According to transition-state theory on r2SCAN+rVV10 (no better than guessing on published processes), the initial uptake of trimethylaluminium after the inhibitor acetic acid (100 Pa; a layer with a one-molecule gap in each cell wherever it stays) on bare W(110) vs. a-SiO₂ (4.1 OH/nm²) (precursor pressure of 10 Pa) (remark: this method missed its lab check on sticking probabilities; first steps on ideal surfaces, not a film's selectivity; one patch of a glass that a learned potential made; the slab has a lower form; this approach missed its lab check on selectivity; uptake on SiO2 may be too low; uptake on W(110) is rough) has a log10 of the uptake selectivity for W(110) over SiO₂ (ratio of rates) at 150 °C of -8.7 and a log10 of the uptake selectivity for W(110) over SiO₂ (ratio of rates) at 250 °C of -7.3.